DFT results

With G0W0+BSE, we obtain for AlB$_{2}$N$_{3}$ [P3m1] (+1% (11$\bar{2}$0) biaxial strain) a refractive index at 589 nm with excitons of 2.205.
With HSE06, we obtain for ordered Sc$_{0.8}$Ga$_{0.2}$N [R$\bar{3}$m] a bulk modulus of 221 GPa.
With HSE06, we obtain for ordered AgGaS$_{1.5}$Te$_{0.5}$ [C2] (+1.5% (010) biaxial strain) a lowest optical phonon at the zone centre (negative if imaginary) of 34.93 cm⁻¹.
Calculations on Mn$_{2}$LaGe$_{2}$N [Cmmm] (+1% (001) biaxial strain) with r²SCAN yield a volume of 16.2 Å³ per atom.